First-principles data

HSE predicts that the polar Pca2₁ phase of Hf0.5Zr0.5O2 with 6.25 cat.% Mn and compensating vacancies on 3.12% of O sites (fully relaxed, single Hf15Zr15Mn2O62 SQS) (remark: not checked against measurements) has a unit-cell dimension a of 5.248 Å, a b-axis lattice constant of 5.043 Å and a c of 5.099 Å.
DFT-LDA gives o-ZrO2 (Pca2₁, polar) ((001) thin film under +1% biaxial strain) (remark: not checked against measurements) a unit-cell dimension a of 5.266 Å, a b-axis lattice constant of 5.066 Å and a c of 4.996 Å.
HSE06 (as a correction to r2SCAN forces) gives 3C-gallium(III) phosphide a length of lattice vector a of 5.463 Å. In the lab, it shows a = 5.45 Å (zincblende, table headed low temperature).
r²SCAN predicts that rock salt ZnO with uncompensated vacancies on 6.25% of the O sites (no external stress, supercell composition Zn48O45) (remark: not checked against measurements; an electronic state is unsure) has a unit-cell dimension a of 4.259 Å.
r²SCAN predicts that RhSiTi (space group Pnma, #62) (cell setting with b < a < c) has a length of lattice vector a of 6.254 Å, a cell length b of 3.805 Å and a lattice constant c of 7.224 Å.
r²SCAN gives HfRuSi (space group Ima2, #46) (axis convention c < a < b) a length of lattice vector a of 7.334 Å, a cell length b of 11.440 Å and a lattice constant c of 6.640 Å.
HSE predicts that polar orthorhombic HfO2 (space group Pca2_1) with 12.5% of the cations replaced by Gd and 12.5% by Ta (fully relaxed, single Hf24Gd4Ta4O64 SQS) (remark: not checked against measurements) has a unit-cell dimension a of 5.275 Å, a b-axis lattice constant of 5.068 Å and a c of 5.098 Å.
GGA-PBEsol gives zinc blende Al0.75Sc0.25N doped with 12.5% B on the cation sites (fully relaxed, single Al30Sc12B6N48 SQS) (remark: not checked against measurements) a unit-cell dimension a of 4.429 Å.